DFT results

With LDA (VWN), we obtain for Ge2STe [Cm] a calculated Eg of 0.5 eV.